r2SCAN with a full core hole predicts that a random O atom in amorphous oxide with a metal composition of In:Ga:Zn = 1:2:1 (defect-free) (remark: such values missed their lab check; a learned potential made the glass) has an O K-edge XAS centroid (528–548 eV, 1 eV broadening, calibrated to the measured ZnO peak, averaged over 64 sites) of 538.61 eV, a center of gravity of the O K-edge absorption spectrum between 528 and 548 eV (broadened by 1 eV, calibrated against the measured peak of ZnO, lowest of 64 sites) of 538.06 eV, a normalized first moment of the O K-edge XAS over 528–548 eV (1 eV broadening, energy axis aligned to the experimental ZnO peak, highest of 64 sites) of 539.14 eV, a 1σ spread of the O K-edge absorption centroid over 64 sites of 0.27 eV, a centre of gravity of the oxygen K-edge absorption spectrum in the range 528–548 eV (broadened by 1 eV, calibrated to the experimental ZnO peak), mean for the 6 sites with 2 Ga and 1 Zn nearest neighbours of 538.78 eV and an O K-edge NEXAFS centroid position (528 to 548 eV, broadened by 1 eV, energy axis calibrated on the experimental ZnO peak, mean of the 3 absorbing sites with a first coordination shell of 3 Ga) of 539.10 eV. r2SCAN with a full core hole gives the O atom (of those within 4 Å) whose 1s level changes most at an O vacancy (charge +2) in amorphous oxide with a metal composition of In:Ga:Zn = 1:4:1 (remark: such values missed their lab check; a learned potential made the glass; most sites include a lasting rearrangement of the glass) a normalized first moment of the O K-edge XAS over 528–548 eV (1 eV broadening, energy axis aligned to the experimental ZnO peak, highest of 34 sites) of 539.22 eV, a 1σ spread of the O K-edge absorption centroid over 34 sites of 0.30 eV, a centre of gravity of the oxygen K-edge absorption spectrum in the range 528–548 eV (broadened by 1 eV, calibrated to the experimental ZnO peak), mean for the 4 sites with 2 Ga and 1 Zn nearest neighbours of 538.74 eV, an O K-edge NEXAFS centroid position (528 to 548 eV, broadened by 1 eV, energy axis calibrated on the experimental ZnO peak, mean of the 11 absorbing sites with a first coordination shell of 3 Ga) of 538.78 eV, a centre of gravity of the oxygen K-edge absorption spectrum in the range 528–548 eV (broadened by 1 eV, calibrated to the experimental ZnO peak), mean for the 3 sites with 1 Ga and 2 Zn nearest neighbours of 538.68 eV and a centre of gravity of the oxygen K-edge absorption spectrum in the range 528–548 eV (broadened by 1 eV, calibrated to the experimental ZnO peak), mean for the 3 sites with 2 In and 2 Ga nearest neighbours of 538.51 eV.